Calculated properties

According to DFT (PBEsol), ScInYGaN4 (space group P2/m) (-0.8% uniaxial strain along [100]) has an elastic strain energy of 0.768 meV per atom and a σ (uniaxial, tension positive) of -2.333 GPa.